DFT results

HSE06 run on scheelite-type RbReO4 finished: theoretical electronic band gap = 5.82 eV
HSE06 run on monoclinic K2Al2Sb3 [P2_1/c] finished: theoretical electronic band gap = 1.44 eV